DFT results

Ga3AlP4 (P-43m), Sr on Ga's site, an ordered alloy by DD-RSH-CAM -> minimum Sr–P interatomic distance in charge state +1 2.81 Å, strontium displacement from the lattice site in the +1 charge state 0.56 Å, minimum Sr–P interatomic distance in charge state 0 2.76 Å, strontium displacement from the lattice site in the 0 charge state 0.44 Å, minimum Sr–P interatomic distance in charge state -1 2.76 Å, strontium displacement from the lattice site in the -1 charge state 0.12 Å